Calculated properties

harmonic transition-state theory on rev-vdW-DF2 predicts that breakdown of CCC already adsorbed on Ni/Si-terminated NiSi(111) into C2* and adsorbed C (remark: this method missed its lab check on barriers; the surface itself rearranges; a much lower path may exist) has a log10 of the reverse rate coefficient in s⁻¹ per surface site at 300 °C, for unit coverages of the reacting species of -2.7.
r²SCAN+rVV10 predicts that the reaction O-H* + acetone → O-(acetone·H)* on amorphous Al$_{2}$O$_{3}$ surface with an OH density of 7.2 nm⁻² (1.11 nm² cell) (remark: this method missed its lab check on barriers; includes a surface proton's move; one patch of a glass that a learned potential made; the slab has a lower form) has a reaction barrier from the adsorbed state of 1.18 eV.
HSE06 on r²SCAN geometries gives an O atom (bonded to 4 In at 2.05 to 2.40 Å) in amorphous In-Zn oxide (In:Zn = 5:1) (defect-free, quenched sample 2) (remark: such values missed their lab check; a learned potential made the glass) a ¹⁷O quadrupole coupling C_Q (eQV_zz/h) of -2.64 MHz.
PBEsol + transition-state theory with r²SCAN vibrations gives Ca_ad on Ca-terminated C15-Al$_{2}$Ca(111) (top atoms shifted to the lowest form found in the cut's own cell) (remark: the same calculation in r2SCAN missed its lab check on pure metals' adatoms; this form of the face wouldn't be stable in equilibrium) a log10[D$_{defect}$ (cm²/s)] at T = 300 °C of -4.5, a log10 of the surface mass-transport diffusivity δD (cm³/s) at 100 °C, stoichiometric crystal of -27.4, a log10 of the surface mass-transport diffusivity δD (cm³/s) at 300 °C, stoichiometric crystal of -20.8 and a log10 of the surface mass-transport diffusivity δD (cm³/s) at 400 °C, stoichiometric crystal of -19.0.
r²SCAN-D4//ωB97X-D3(BJ) predicts that the gas-phase dissociative ionization e⁻ + Nb(NtBu)(NEt2)3 → Nb(NtBu)(NEt2)2⁺ (rearranged) + NEt2 + 2 e⁻ (remark: not checked against measurements) has a reaction threshold energy from thermochemistry at 0 K of 8.76 eV.
r²SCAN-D4//ωB97X-D3(BJ) predicts that gaseous ZrEtCl3 (name: trichloro(ethyl)zirconium) (remark: not checked against measurements) has an IE_v of 9.48 eV, an adiabatic ionization energy of 8.70 eV, a vertical EA of 0.55 eV, an electron affinity (adiabatic) of 1.12 eV and a VDE (anion) of 1.68 eV.
DFT-r2SCAN predicts that the 24 Zn atoms in a-InGaZnO$_{4}$ (cooling rate 270 K/ps) (defect-free, quenched sample 2) (remark: not checked against measurements; a learned potential made the glass) has an initial-state σ(ΔE$_{B}$) of Zn 1s across atoms of 0.33 eV, a minimum minus mean Zn 1s binding energy in the initial-state approximation of -0.62 eV and a maximum initial-state Zn 1s binding-energy shift relative to the mean over these atoms of 0.81 eV.
DFT-PBEsol gives perovskite SrTiO3 with 1 Al for Ti and 1 F for O in 8 formula units (lowest arrangement found, stress-free, space group P1, pseudocubic axes a ≤ b ≤ c) (remark: not checked against measurements; the cell is polar, so this may be a frozen ferroelectric's response; its symmetry isn't settled; omits the quantum motion that keeps real SrTiO3 non-polar; includes local shifts around the defects) a formal-charge ionic polarization of 11.0 μC/cm2.
DFT (LDA) gives w-Al$_{0.75}$Sc$_{0.25}$N:Y with Y at 8.33% of cation sites ((0001) film at +3% biaxial strain, one quasi-random Al32Sc12Y4N48 cell) (remark: not checked against measurements) a static dielectric tensor component ε$_{11}$ = ε$_{22}$ at constant strain (3 ∥ c) of 10.55 and a c-axis static dielectric constant, strain-clamped of 17.27.
r²SCAN+rVV10 predicts that an F atom (in FXe; bonded to Xe) of reacted XeF2 (split into CH3FXe (with CH3 from the slab, with no bond to the surface) and F (on Si)) on CH$_{3}$-terminated α-cristobalite SiO$_{2}$(101) (4.9 Si-CH$_{3}$/nm²) (coverage 0.61 per nm²) (remark: other products may be lower) has an interatomic distance between bonded F and Xe atoms of 2.17 Å and a height h above the top non-H atom of the adsorbate-free slab of 2.4 Å.
PBE0-D3(BJ)//ωB97X-D3(BJ) gives the ionizing electron–ScCl$_{3}$(OH$_{2}$) collision in the gas phase that yields the ScCl$_{3}$ cation, a neutral H$_{2}$O fragment and 2 free electrons (remark: not checked against measurements) a reaction threshold energy from thermochemistry at 0 K of 11.93 eV.
r²SCAN ΔSCF predicts that Ge on Si's site next to a vacancy of Si in diamond cubic Si (Fd-3m) (charge 0, atom: Ge with 3 Si at 2.40 to 2.52 Å, part of the defect) (remark: such values missed their lab check; the ground state's spin is unsure; one k-point can split like atoms by about 0.3 eV) has an initial-state contribution to the Ge 2p core-level shift relative to substitutional Ge on the Si site in charge state 0 of 0.05 eV.
HISS gives a Si dangling bond (backed by three Si) near the interface of SiO2 on Si0.75Ge0.25(001) strained to Si (0.8 Å into the Si0.75Ge0.25 from interface 2, total charge -1, reaction: Si-H + H in a bond of the channel → bare Si + H2) (remark: one path at one site in one model; the bonds that change differ from those named; the products have a lower arrangement; the same calculation in HSE06 missed its lab check) an energy of the final state relative to the neutral dangling bond alone, H2 in the gas and an electron at the conduction edge of Si0.75Ge0.25 of 0.52 eV.
ωB97M-V//ωB97X-D3(BJ) gives gaseous MoO2(acac)⁺ (cation of: (acetylacetonato)dioxomolybdenum) a spin multiplicity of the ground state of 1.
LAK on r²SCAN geometries predicts that an O atom (bonded to 2 In and 1 Ga at 1.84 to 2.13 Å) in amorphous oxide with a metal composition of In:Ga:Zn = 10:1:1 (defect-free, quenched sample 1) (remark: such values missed their lab check; a learned potential made the glass) has a ¹⁷O quadrupole coupling C_Q (eQV_zz/h) of 2.96 MHz.
harmonic transition-state theory on r²SCAN+rVV10//rev-vdW-DF2 gives the reaction of adsorbed NH$_{3}$ with adsorbed O to give adsorbed NH$_{2}$ and OH on the Si-terminated hexagonal MoSi$_{2}$(10-11) surface (remark: the same calculation in rev-vdW-DF2 missed its lab check on barriers) a log10 of the reverse rate coefficient in s⁻¹ per surface site at 300 °C, for unit coverages of the reacting species of 8.6.
DFT-HSE06 gives a regular Si-Si bond with added F near the interface of SiO2 on Si(001) (0.2 Å into the amorphous SiO2 from interface 2) (remark: one site in one model; not checked against measurements) a defect passivation energy with chemical potentials set by F$_{2}$ molecules (Fermi energy at Si midgap, negative if exothermic) of -2.73 eV and a HF passivation energy E$_{pass}$ with 1/2 H$_{2}$ evolved (E$_{F}$ = E$_{v}$ + E$_{g}$/2 of Si, exothermic if negative) of 0.17 eV.
RPBE predicts that substitution of Si by Cu at the coincidence interface formed by the Si-terminated (111) surface of CoSi$_{2}$ and the (0001) surface of β-Si$_{3}$N$_{4}$ (one solute atom per 0.49 nm², matched at 4:1 surface cells, rotated by 0°, Si3N4 strained by -1.2% and -1.2%) (remark: the same calculation in r2SCAN missed its lab check; an idealized interface, with no sites tried inside the Si3N4; the fracture surfaces are metastable) has a solute-induced change in the work of separation per solute atom in the Rice-Wang model, solute on the CoSi$_{2}$ side after fracture (negative = embrittling) of 0.36 eV.
DFT-PBEsol gives K at the Σ5 (310)[001] symmetric tilt grain boundary in fcc Au (one solute atom per 0.54 nm²) (remark: the same calculation in r2SCAN missed its lab check) a solute binding energy at the most stable site relative to a substitutional site in bulk Au, negative if bound of -1.37 eV.
rev-vdW-DF2 gives the loss of one H atom from adsorbed CH$_{2}$CH to the Ir(211) surface, leaving C$_{2}$H$_{2}$* and H* (remark: not checked against measurements) an energy change of the surface reaction, each species adsorbed on its own of -0.43 eV.
ωB97M-V//ωB97X-D3(BJ) predicts that the gas-phase dissociation ZnCl(NEt2)⁺ → ZnCl⁺ + NEt2 (remark: not checked against measurements) has an E$_{diss}$ at 0 K of 4.15 eV.
PBEsol (partly with r²SCAN force constants) + T-matrix and Boltzmann transport gives As$_{\mathrm{N}}$ in β-Si$_{3}$N$_{4}$ (#176) (6h N site, neutral, As relaxed off the site, 1e20 defects/cm³) (remark: the same calculation in r2SCAN missed its lab check; this method makes the pure crystal's conductivity far too high) an average phonon-defect scattering rate at 2 THz of 3.2 ns⁻¹, an average phonon-defect scattering rate at 3 THz of 180 ns⁻¹, an average phonon-defect scattering rate at 4 THz of 120 ns⁻¹, an average phonon-defect scattering rate at 6 THz of 140 ns⁻¹, an average phonon-defect scattering rate at 8 THz of 130 ns⁻¹ and an average phonon-defect scattering rate at 12 THz of 130 ns⁻¹.
DFT-HSE06 predicts that Ir$_{\mathrm{Si}}$ in ordered Ge$_{0.25}$Si$_{0.75}$ (#115) (an ordered alloy, on the 1c site with 4 Si neighbours at a mean 2.36 Å) has a nearest-neighbour Ir–Si distance, charge state 0 of 2.31 Å, an off-centre displacement of the Ir atom at charge 0 of 0.09 Å, a nearest-neighbour Ir–Si distance, charge state -1 of 2.28 Å and an off-centre displacement of the Ir atom at charge -1 of 0.25 Å.
ωB97M-V//ωB97X-D3(BJ) gives gaseous LuCl2 (name: lutetium dichloride) a Lu 6s AO contribution to the excess-electron MO (optimized anion) of 72 %, a Lu 5d AO contribution to the excess-electron MO (optimized anion) of 16 %, an added-electron orbital character not attributable to occupied free-atom shells (geometry-optimized anion) of 9 % and a root-mean-square radius of the excess electron's orbital at the optimized anion geometry of 2.3 Å.